* Sr4Sm4Ga3AlO16 (111) (P4mm): band alignment in G0W0 (on r2SCAN's bands) (remark: about 0.7 eV more on a face of like energy; a learned potential puts a cut that couldn't be used 0.23 J/m² lower; 4f levels left out) conduction-band discontinuity ΔEC with respect to CdTe (one-shot GW, lowest-energy surface) 1.96 eV